We ran r2SCAN on HgAg₂Rb₃F₉ (P3̄m1) and found that its calculated band-gap energy is 0.0 eV.
When KH₃Se₂O₈ (P2₁/c) is calculated with HSE06, the calculated band-gap energy is 5.8 eV.
When PtRh₆Ni (C2/m) is calculated with r2SCAN, the calculated band-gap energy is 0.0 eV.
When Gd2YTaO7 (Cmcm) is calculated with HSE06, the calculated band-gap energy is 5.0 eV.